Calculated properties

tetragonal ZrO2 by DFT-PBEsol → lowest optical-branch frequency at the BZ center (negative for an imaginary mode) 115.8 cm^-1, mean electronic dielectric constant ε∞ 5.580, orientationally averaged refractive index in the long-wavelength limit 2.362, signed birefringence (nε − nω) -0.128 [lab value: electronic permittivity 4.9 (tetragonal, average over directions); ZrO2 (baddeleyite, P21/c): size of the birefringence 0.07 (greatest minus least index); ZrO2 (tetragonal, P42/nmc): refractive index 2.05 (film, visible region, approximate)]
Ti6AlSiC4 (P-6m2, No. 187), (0001) in-plane biaxial strain of -2.25% by DFT-PBEsol (remark: doubtful) → strain energy Es 16.82 meV atom⁻¹
wurtzite SiGe (P63mc, No. 186) by GFN1-xTB (tight binding) → relative total energy (P21 phase taken as zero) 26.84 meV atom⁻¹
NiAg3 (Pmm2) by DFT-PBEsol → volume 15.1 Å³ per atom